Calculated properties

| crystal | space group | case | functional | remark | result |
|---|---|---|---|---|---|
| platinum ditelluride (PtTe2) | P-3m1 | (10-10)-oriented surface, film 14.0 angstroms in thickness | GGA-PBEsol | - | density of states within about 0.2 eV of the Fermi energy 0.400 states/eV per atom |
| IrNi3Ge2Si2 | I4mm | (100)-oriented surface, film 11.6 angstroms in thickness | r²SCAN | - | density of states within about 0.2 eV of the Fermi energy 0.378 states/eV per atom |
| calcium subnitride (Ca2N) | R-3m | - | r²SCAN+rVV10 | - | density of states within about 0.2 eV of the Fermi energy 0.268 states/eV per atom; mean Fermi velocity ⟨vF⟩ 5.112 10⁵ m/s |
| Fe3Co | Cmmm | - | GGA-PBEsol | - | density of states within about 0.2 eV of the Fermi energy 0.887 states/eV per atom; mean Fermi velocity ⟨vF⟩ 3.187 10⁵ m/s; spin polarization near the Fermi level -5.90 %; largest local spin magnetic moment μ_spin 2.400 Bohr magnetons |
| HfTiGe2Si2 | C2 | (100) surface, 6.5 Å film | GGA-PBE | doubtful | density of states within about 0.2 eV of the Fermi energy 0.581 states/eV per atom |
| Al2CuTi | Pmn21 | (100)-oriented surface, film 4.1 angstroms in thickness | DFT-LDA | - | density of states within about 0.2 eV of the Fermi energy 0.863 states/eV per atom |
| Au3In | Pmmn | (100) surface, 4.7 Å film | r²SCAN | - | density of states within about 0.2 eV of the Fermi energy 0.326 states/eV per atom |
| WC-type niobium mononitride | - | (11-20)-oriented surface, film 4.4 angstroms in thickness | GGA-PBEsol | - | density of states within about 0.2 eV of the Fermi energy 0.894 states/eV per atom |
| WSi2 | - | (0001) film, about 9 Å thick, with As for the outermost Si | GGA-PBEsol | - | density of states within about 0.2 eV of the Fermi energy 0.620 states/eV per atom |
| γ-titanium monoaluminide | - | (110)-oriented surface, film 6.0 angstroms in thickness | GGA-PBE | - | density of states within about 0.2 eV of the Fermi energy 1.272 states/eV per atom |
| full-Heusler SnMnNi2 | - | (110)-oriented surface, film 8.4 angstroms in thickness | DFT-LDA | - | density of states within about 0.2 eV of the Fermi energy 0.659 states/eV per atom; spin polarization near the Fermi level -31.96 %; largest local spin magnetic moment μ_spin 3.645 Bohr magnetons |
| TiLuN2 | P4/mmm | - | GGA-PBEsol | - | density of states within about 0.2 eV of the Fermi energy 0.301 states/eV per atom; mean Fermi velocity ⟨vF⟩ 6.179 10⁵ m/s; polycrystalline shear modulus in the Voigt-Reuss-Hill approximation 178.2 GPa; modulus of elasticity (Hill average) 427.3 GPa; elastic modulus C11 459.3 GPa; elastic modulus C12 148.7 GPa |